With ωB97X-D3(BJ), we obtain for the pre-reactive complex for the protonolysis reaction Ti(CH3)Cl3 + HCOOH → Ti(HCOO)(CH3)Cl2 + HCl in the gas phase (S = 0) a Ti–Cl distance (bond broken in the reaction) of 2.29 Å, a Mayer bond order (MBO) of the Ti–Cl bond cleaved during the reaction of 0.87, a H–O distance (bond broken in the reaction) of 0.99 Å, a Mayer bond order (MBO) of the H–O bond cleaved during the reaction of 0.87, a d(Ti–O) for the bond formed by the reaction of 2.21 Å and a Ti–O Mayer BO (bond made in the reaction) of 0.28.

With ωB97X-D3(BJ), we obtain for the transition state of the gas-phase ligand metathesis of Ti(CH3)Cl3 with Zn(C2H5)2 yielding Ti(C2H5)(CH3)Cl2 and Zn(C2H5)Cl (via the spin-singlet route) a distance between the Ti and Cl atoms of the bond being broken of 2.44 Å, a Mayer bond order (MBO) of the Ti–Cl bond being broken of 0.69, a distance between the Zn and C atoms of the bond being broken of 2.12 Å, a Mayer bond order (MBO) of the Zn–C bond being broken of 0.51, a length of the developing titanium–carbon bond of 2.27 Å and a BO_Mayer(Ti–C) of the forming bond of 0.61.